DFT results

single oxygen vacancy flanked by 2 N that substitute for 2 O, near the interface of amorphous Al2O3 on amorphous InGaZnO4, 2.0 Å into the a-Al2O3 from interface 1; TASK (remark: one site in one model; the glass itself may hold the carrier; includes a wider rearrangement of the stack; the same calculation in HSE06 missed its lab check); transition level above valence band of amorphous InGaZnO4 (+3/+1) 0.63 eV; transition level above valence band of amorphous InGaZnO4 (+1/0) 2.17 eV
V_O + H near the interface of a-SiO2 on a-InGaZnO4 (model 2), 1.8 Å into the a-SiO2 from interface 2; TASK (remark: one site in one model; the passivant doesn't stay bonded at the defect; includes a wider rearrangement of the stack; its depth differs with its charge; the same calculation in HSE06 missed its lab check); transition level above valence band of amorphous InGaZnO4 (+3/+1) 0.90 eV